First-principles data

Formula  Case  Method  Remark  Result
gaseous TiCpMe3  name: (cyclopentadienyl)trimethyltitanium  binary-encounter-Bethe (BEB) theory on G0W0 levels//ωB97X-D3(BJ)  not checked against measurements  peak electron-impact TICS 26.6 Å²; E(σ<sub>max</sub>) for electron-impact ionization 71 eV
gaseous AlMe2(acac)  name: (acetylacetonato)dimethylaluminium  binary-encounter-Bethe (BEB) theory on G0W0 levels//ωB97X-D3(BJ)  this method missed its lab check  peak electron-impact TICS 24.9 Å²